First-principles data

## tetragonal HfNb₂Mo in P4/mmm, #123, +1.5% shear deformation between [001] and [100]
r²SCAN results
density of electronic states g(E) within roughly 0.2 eV on either side of the Fermi level: 1.164 states/eV per atom
average Fermi velocity: 4.281 10⁵ m/s
E_strain: 0.120 meV/atom
τ_shear: 0.267 GPa

## WP in P-6m2
rSCAN results
density of electronic states g(E) within roughly 0.2 eV on either side of the Fermi level: 0.371 states/eV per atom
average Fermi velocity: 6.946 10⁵ m/s

## rhombohedral ordered Sr₀.₅Ca₀.₅Br in R3̄m, #166, under uniaxial strain of +3% in the [11̄00] direction
WC results
density of electronic states g(E) within roughly 0.2 eV on either side of the Fermi level: 0.616 states/eV per atom
average Fermi velocity: 3.335 10⁵ m/s

## Ru2Pt3 in R-3m, +0.8% biaxial strain in the (0001) plane
optB86b-vdW results
density of electronic states g(E) within roughly 0.2 eV on either side of the Fermi level: 1.096 states/eV per atom

## trigonal Ga₂AlPN₂ in P3m1, #156
WC results
density of electronic states g(E) within roughly 0.2 eV on either side of the Fermi level: 0.069 states/eV per atom

## tetragonal ZrTi₂NbN₄ in P4/mmm, #123
HSE06 results
density of electronic states g(E) within roughly 0.2 eV on either side of the Fermi level: 0.342 states/eV per atom

## tetragonal BaMgIn₃ in I4̄m2, #119
HSE06 results
density of electronic states g(E) within roughly 0.2 eV on either side of the Fermi level: 0.269 states/eV per atom

## tetragonal Zr₂CuGe in P4/mmm, #123, in the Ti₂CuGe lattice
r²SCAN results
density of electronic states g(E) within roughly 0.2 eV on either side of the Fermi level: 0.615 states/eV per atom